Task: estimate the r²SCAN result for CdMgSSe in P3m1 (biaxial ε_∥ = -1.5%, (0001) plane).
Answer: atomic volume 25.3 Å^3/atom

Task: estimate the rVV10 result for SnGe3Se2Te2 in R3m.
Answer: atomic volume 28.1 Å^3/atom